Computed values

Formula; Theory; Remark; Log10 of the rate of crossing the barrier through the sheet in s⁻¹ (from where it lands, 25 °C); Log10 of the rate of crossing the barrier through the sheet in s⁻¹ (from where it lands, 400 °C)
one F atom on free-standing pristine monolayer 1H-MoS2; transition-state theory on RPBE-D3(0) on r²SCAN+rVV10 geometries; "not checked against measurements; bonds of the sheet break open; the atom probably desorbs more easily than it passes; rough, by a factor of ten or more; no tunnelling"; -48.0; -14.7